Crystal  Space group  System  Method  Mean electron mass [electron masses]
GeBr4  I-42m  at 6 GPa  HSE06+D3  0.63